Simulation summary

Crystal & Symmetry & System & Theory & Remark & Result \\
\hline
Ag1 Al1 O8 S2 & C2/m, No. 12 & - & DFT (r2SCAN) & - & m$_e$* 0.61 m0 \\
Be1 Te2 Zn1(110) surface & I$\bar{4}$2d, No. 122 & 6.2 Å film & TM & - & valence band maximum below the vacuum level 5.44 eV \\
O6 Sc3 Y1 & Pmn2$_1$, No. 31 & - & DFT-PBEsol & - & elastic Debye temperature θ$_D$ 541.2 K \\
Fe2 Ni3 Pd2 Pt3 & P1, No. 1 & - & DFT (r2SCAN) & - & calculated density 13.49 g cm⁻³; average nearest-neighbour interatomic distance 2.575 angstrom; lattice parameter along the a axis 4.611 angstrom; lattice constant b 5.318 angstrom; cell length c 5.964 angstrom; average distance between Ni and its 12 nearest neighbours 2.654 angstrom \\
Au3 Ca2 Ga4 Rh1 & P$\bar{4}$m2, No. 115 & neutral rhodium-on-gold antisite defect (5-fold site), 30-atom cell, from the pure elements & BEEF-vdW & doubtful: it includes the strain energy of another functional's geometry & formation energy E$_f$ -0.58 eV \\
Hg5S2Te3 & I-4m2 & As substituting for S, 1 in 10 & DFT-PBEsol & doubtful: it relaxed to a cell whose proportions differ from the given one's by over 8% & substitutional energy 0.89 eV \\
SrWO4 & - & (010) film, about 12 Å thick (on the ordered crystal's own axes), with Se for the outermost O & TASK & - & conduction band minimum below the vacuum level 4.25 eV \\
Pd2 Sb1 Y1(10$\bar{1}$0) surface & P6$_3$/mmc, No. 194 & 11.7 Å film & r2SCAN+SOC & - & electronic density of states near the Fermi level (within about 0.2 eV) 0.608 states/eV per atom \\
Zr2RhNiCu2In2 & P-4m2 & neutral In-on-Ni antisite, 32-atom cell, from the pure elements & r2SCAN+rVV10 & - & formation energy E$_f$ 1.14 eV \\
K2MoO2S2 & C2/c & Sb substituting for S, 1 in 8 & DFT (r2SCAN) & - & lattice parameter along the a axis 11.37 angstrom; lattice constant b 7.009 angstrom; cell length c 9.740 angstrom; mean separation between the doped site and its nearest neighbour (NN) 2.623 angstrom; ΔV$_{atom}$/V$_{atom}$ 2.511 % \\
Sr1 Te2(100) surface & I4/mcm, No. 140 & 6.9 Å film & r2SCAN+SOC & - & valence band maximum below the vacuum level 5.22 eV \\
Cu1 O6 Pd3 & Cmmm, No. 65 & neutral copper self-interstitial, 30-atom cell & DFT-PBEsol & - & electronic density of states near the Fermi level (within about 0.4 eV) 0.333 states/eV per atom \\